Calculated properties

PBE0-D3(BJ)//ωB97X-D3(BJ) predicts that the gas-phase dissociation SiH2(NHtBu)2 → SiH(NHtBu)2 + H (remark: not checked against measurements) has a bond strength (BDE, 0 K) of 3.75 eV. GGA-PBEsol gives AlN (wurtzite), Zn content 25% and Hf content 25% of cation sites (zero pressure, single Al24Zn12Hf12N48 SQS realization, lowest switching path found with all atoms free to move independently, 48 f.u.) (remark: not checked against measurements) a polarization switching barrier of 60.4 meV per formula unit. r²SCAN gives an O atom (bonded to 2 Ga and 1 Zn; 2.86 Å from the defect) at an O vacancy holding one H (charge -1; as H on metal; the missing O was bonded to 2 Ga and 1 Zn; nearest metals Zn at 1.7 Å, Ga at 1.7 Å, Ga at 2.9 Å, Ga at 3.5 Å and In at 3.8 Å) in amorphous InGaZnO4 with a low mass density of 4.75 g cm⁻³ (remark: not checked against measurements; a learned potential made the glass; metals trap two of the electrons, and in HSE06 such forms are almost never as stable as charge +1; without the cell's charged background, about 0.2 eV higher per unit of positive charge; with the core hole its sign may differ) an O 1s XPS binding energy shift (initial-state approximation) referenced to the mean of all O sites in the defect-free film of -0.12 eV and an O 1s BE shift (initial state only, same atom, defective minus pristine) of -0.25 eV. rev-vdW-DF2 predicts that an antiparallel bilayer of PtSe2 in AbC AcB stacking (sites lettered from the bottom, anions in capitals, in an applied vertical field D/ε0, positive upward, atoms held fixed, steps are vacuum above minus below, without the applied field's own drop) (remark: not checked against measurements) has a potential jump in a -2 V/nm applied perpendicular field of -1948.4 mV, a potential jump in a -1 V/nm applied perpendicular field of -931.6 mV, a potential jump in a -0.4 V/nm applied perpendicular field of -321.7 mV, a potential jump in a 0 V/nm applied perpendicular field of 84.8 mV, a potential jump in a 0.4 V/nm applied perpendicular field of 491.2 mV and a potential jump in a 1 V/nm applied perpendicular field of 1101.0 mV. HSE06-D3(BJ)//r²SCAN+rVV10 with a CCSD(T) cluster correction predicts that the etch step (*O)2SiF2 + FNO(g) → (*O)SiF3 + *ONO (FNO breaking the Si-O back bond; once the site has reacted with 1 HF) on (101)-oriented SiO2 in the alpha-cristobalite phase with 4.9 surface F atoms per nm² (simulation box with 1.63 nm² in-plane area) (remark: not checked against measurements) has an adsorption energy ΔE_ads of the unreacted species (more negative = more strongly bound) of -0.15 eV and an E(product) − E(separated reactants) of -0.15 eV. HSE06-D3(BJ)//r²SCAN+rVV10 gives the reaction H2O(g) → OH* + H* (dissociative adsorption; OH goes to the Si atom and H to the C atom) at two bonded surface atoms (bare Si and bare C) on otherwise H-covered 4H-SiC(11-20) (1.07 nm² cell) (remark: not checked against measurements) an E_ads of the unreacted molecule (negative = bound) of -1.07 eV and an energy of the product relative to the separated reactants of -3.96 eV. ωB97X-D3(BJ) predicts that gaseous HfCl4(CO)⁺ (doublet, cation of: carbonyltetrachlorohafnium) has a maximum Hirshfeld net spin (α − β) at any one chlorine centre of 0.51 and a Hirshfeld N_α − N_β for the carbonyl ligand of 0.00. HSE06//r²SCAN+rVV10 predicts that the reaction OH(surface) + HBr(g) → Br(surface) + H2O(g) on OH-covered m-HfO2(001) with 7.6 nm⁻² bridge-bonded OH, after one-for-one Br-for-OH exchange of 5.7 OH nm⁻² (periodic surface cell, 1.05 nm² in area) (remark: not checked against measurements) has a mean energy of reaction for building up this coverage from zero of 0.10 eV and a mean reaction energy between 3.8 nm⁻² and this coverage of 0.30 eV.